Computed values

rev-vdW-DF2 predicts that the band of the Hf-O stretch of OH bonded to Hf (mixed with the bend of OH bonded to Hf; the lower in wavenumber of 2 such; 2 modes per cell) at the reacting site before the step Hf-O-H* + HfCl4 → Hf-O-HfCl3* + HCl (earlier: HfCl4 binds at O-H and loses Cl as HCl, then H2O replaces the grafted group's Cl with OH, releasing HCl (three times)) on hydroxylated α-cristobalite SiO₂(101) (single silanols, 4.9 OH/nm²) (supercell cross-section 1.6 nm²) (remark: such values missed their lab check in r2SCAN+rVV10) has a mean harmonic wavenumber weighted by IR intensity of 531 cm-1. r²SCAN+rVV10 predicts that the band of the Hf-F stretch of F bonded to Hf and W (mixed with the antisymmetric W-F stretch of F bonded to Hf and W; skeletal bend at W bonded to five F and two O; the lower in wavenumber of 2 such; one mode per cell) at the reacting site after the step O-H* + WF6 → O-WF5* + HF on hydroxylated monoclinic HfO2(-111), with 2.3 terminal OH and 2.3 bridging OH per nm² (1.3 nm² cell) (remark: such values missed their lab check in r2SCAN+rVV10; other bonds also changed, which the equation doesn't show; the product may have lower forms) has a harmonic normal-mode frequency of 450 cm-1 and a harmonic frequency ω of the deuterated analog (D for H) of 450 cm-1. GGA-PBEsol predicts that the band of the skeletal bend at CH bonded to two C and Ru (mixed with the antisymmetric Ru-C stretch of CH bonded to two C and Ru; the lower in wavenumber of 2 such; 2 modes per cell) at the reacting site after the step N-H* + RuCp2 → N-Ru(C5H5)* + CpH on β-Si₃N₄(0001) surface terminated with 6.0 NH₂ and 6.0 NH per nm² (supercell cross-section 1.5 nm²) (remark: such values missed their lab check in r2SCAN+rVV10; the product may have lower forms) has a mean harmonic wavenumber weighted by IR intensity of 568 cm-1. GGA-PBEsol gives the band of the wag of NH2 bonded to Si (4 modes per cell) at the reacting site before the step N-H* + MoO2Cl2 → N-MoO2Cl* + HCl on silicon (100)-(2×1) surface with one NH₂ group and one hydrogen atom per dimer and the groups lined up on one side of the row (supercell cross-section 1.2 nm²) a mean harmonic wavenumber weighted by IR intensity of 521 cm-1.